We ran r2SCAN on TaNbWMo (P4mm) and found that its lattice constant a is 3.224 Å, its lattice constant c is 6.450 Å, its density is 13.71 g/cm³ and its mean distance to the nearest neighbour is 2.789 Å. When TaNbWMo (bcc, Im-3m) is measured, the density is 13.7 g/cm³.